Simulation summary

| Formula | Symmetry | System | Method | Result |
|---|---|---|---|---|
| monoclinic PdHF$_6$ | C2/m | under biaxial strain of -1.5% in the (001) plane | r2SCAN+D3(BJ) | d$_{max}$ from Pd to its first coordination shell 1.938 Å; strain component in the direction normal to (001) 0.497 % |
| Pd10SeS7 | P1 | +2% uniaxial strain along [010] | DFT-r2SCAN | d$_{max}$ from Pd to its first coordination shell 2.735 Å; strain averaged over the two transverse directions -0.828 % |
| orthorhombic Pd$_3$Au$_3$In$_2$ | Pmmm | uniaxially strained by -1.5% along [001] | DFT-r2SCAN | d$_{max}$ from Pd to its first coordination shell 2.941 Å; strain averaged over the two transverse directions 0.671 % |
| orthorhombic SrPd$_5$Ge$_2$ | Immm | P = 3 GPa | DFT-r2SCAN | d$_{max}$ from Pd to its first coordination shell 2.978 Å; relative change in volume ΔV/V$_0$ -2.486 % |
| monoclinic Hf$_2$Pd$_3$Au$_4$ | C2/m | uniaxially strained by +0.8% along [010] | DFT-r2SCAN | d$_{max}$ from Pd to its first coordination shell 2.985 Å; strain averaged over the two transverse directions -0.329 % |
| SrPdIn3Ga | Cm | -0.5% uniaxial strain along [010] | DFT-r2SCAN | d$_{max}$ from Pd to its first coordination shell 2.825 Å |
| monoclinic Pd$_2$CoSn$_4$ | C2/m | under biaxial strain of +1.5% in the (001) plane | DFT-r2SCAN | d$_{max}$ from Pd to its first coordination shell 3.410 Å; strain component in the direction normal to (001) -1.848 % |
| triclinic MnCoPd$_2$Ni$_8$ | P$\bar{1}$ | under biaxial strain of +1.6% in the (001) plane | DFT-r2SCAN | d$_{max}$ from Pd to its first coordination shell 2.635 Å; strain component in the direction normal to (001) -1.057 % |
| Hf2PdN | Cmcm | +1% uniaxial strain along [100] | DFT-r2SCAN | d$_{max}$ from Pd to its first coordination shell 3.388 Å; strain averaged over the two transverse directions -0.276 % |
| orthorhombic Pd$_3$Au$_2$Al | Cmmm | - | DFT-r2SCAN | d$_{max}$ from Pd to its first coordination shell 3.163 Å |
| orthorhombic Pd$_5$AuBi$_4$ | Immm | P = 8 GPa | DFT-r2SCAN | d$_{max}$ from Pd to its first coordination shell 2.845 Å; relative change in volume ΔV/V$_0$ -6.476 % |
| BaPdRhGe2 | F222 | - | DFT-r2SCAN | d$_{max}$ from Pd to its first coordination shell 2.513 Å |